First-principles data

Cd₀.₆₂₅Zn₀.₃₇₅Se/MgTe₀.₂₅Se₀.₇₅, strained to InP (001) | HSE06 + spin-orbit coupling | conduction band offset of MgTe0.25Se0.75 with respect to Cd0.625Zn0.375Se 1.07 eV | valence band offset of Cd0.625Zn0.375Se with respect to MgTe0.25Se0.75 0.144 eV | calculated band gap E_g of Cd0.625Zn0.375Se 1.62 eV | calculated band gap E_g of MgTe0.25Se0.75 2.84 eV
HfS₂ (0001) (P3̄m1) on top of 4H SiC (0001)A | r²SCAN+rVV10 | shortest interfacial contact distance 2.34 Å
SnS₂ (0001) (P3̄m1) on a Te₂O₅ (001) (P2₁) substrate, lattice match 2 | r²SCAN+rVV10 with HSE06 band edges | valence band offset of SnS₂ with respect to Te₂O₅ 1.05 eV | conduction band offset of SnS₂ with respect to Te₂O₅ -0.00406 eV
CaO (100) (Fm3̄m) with a HoRh (100) (Pm3̄m) overlayer | r²SCAN+rVV10 with HSE06 band edges (remark: this method failed a lab check: a barrier's change between two metals on one substrate; 4f levels left out) | n-SBH 2.19 eV | p-SBH 3.13 eV
Fm-3m NaCl(100) on Cmc21 Rb2Se3(010) | r²SCAN+rVV10 with HSE06 band edges | valence band offset of NaCl with respect to Rb₂Se₃ -3.11 eV | conduction band offset of NaCl with respect to Rb₂Se₃ 2.03 eV
Si (100) (Fd3̄m) on top of CaGeN₂ (001) (I4̄2d) | r²SCAN+rVV10 | shortest interfacial contact distance 1.71 Å
Ga₀.₆₂₅In₀.₃₇₅As/In₀.₀₆₂₅Ga₀.₉₃₇₅As₀.₇₅Sb₀.₂₅, strained to In₀.₁₂₅Al₀.₈₇₅As (001) | HSE06 + spin-orbit coupling | conduction band offset of In0.0625Ga0.9375As0.75Sb0.25 with respect to Ga0.625In0.375As 0.278 eV | valence band offset of Ga0.625In0.375As with respect to In0.0625Ga0.9375As0.75Sb0.25 -0.245 eV | calculated band gap E_g of Ga0.625In0.375As 0.788 eV | calculated band gap E_g of In₀.₀₆₂₅Ga₀.₉₃₇₅As₀.₇₅Sb₀.₂₅ 0.822 eV
RbF (100) (Fm3̄m) on a La₂O₂S (011̄1) (P3̄m1) substrate | r²SCAN+rVV10 with HSE06 band edges | valence band offset of RbF with respect to La₂O₂S -4.51 eV | conduction band offset of RbF with respect to La₂O₂S -0.851 eV
ZrO₂ (101) (P4₂/nmc) on an InOF (011) (Fddd) substrate | r²SCAN+rVV10 with HSE06 band edges | valence band offset of ZrO₂ with respect to InOF 0.390 eV | conduction band offset of ZrO₂ with respect to InOF 2.94 eV
GaN covered by a-Si₀.₆Al₀.₄O₁.₈ | dielectric-dependent PBE0 (remark: a learned potential made the glass) | calculated band gap of the dielectric 8.71 eV
P63mc BeO(10-10) on P21/c La2Si2O7(001) | r²SCAN+rVV10 with HSE06 band edges | valence band offset of BeO with respect to La₂Si₂O₇ 0.136 eV | conduction band offset of BeO with respect to La₂Si₂O₇ 2.78 eV
NbSe₂ (0001) (P6₃/mmc) on top of ZrRu (111) (Pm3̄m) | r²SCAN+rVV10 | work of separation 2.58 J/m² | shortest interfacial contact distance 2.43 Å | Φ(NbSe₂) − Φ(ZrRu) 1.69 eV
NaN₃ (011̄2) (R3̄m) with a PdCu₃ (100) (Pm3̄m) overlayer | r²SCAN+rVV10 with HSE06 band edges (remark: this method failed a lab check: a barrier's change between two metals on one substrate) | n-SBH 2.52 eV | p-SBH 2.72 eV
LaScO3/CaSnO3 on NdScO3(001) | a dielectric-dependent hybrid + spin-orbit coupling (remark: this method failed a lab check: barrier for electrons) | conduction band offset of CaSnO₃ with respect to LaScO₃ -2.27 eV
MgO (100) (Fm3̄m) on a Nd₂S₃ (101) (Pnma) substrate | r²SCAN+rVV10 with HSE06 band edges (remark: 4f levels left out) | valence band offset of MgO with respect to Nd₂S₃ -1.70 eV | conduction band offset of MgO with respect to Nd₂S₃ 3.56 eV
Ir₂Mg₂Ti in P3̄m1 | DFT-r2SCAN | E_f -0.48 eV/atom